DFT results

formula & symmetry & system & functional & Al-As bond length (most elongated bond of this type) under a shear strain of 38.5% [angstrom] & Al-As bond length (most elongated bond of this type) under a shear strain of 42% [angstrom] & Al-As bond length (most elongated bond of this type) under a shear strain of 45.5% [angstrom] \\
\hline
AlAs (aluminium arsenide) & F-43m & shear plane (111), shear direction [11-2], constant isotropic confining pressure 4 GPa, all other stresses relaxed, stress and strain zeroed after pressurization & r2SCAN & 2.478 & 2.486 & 2.493 \\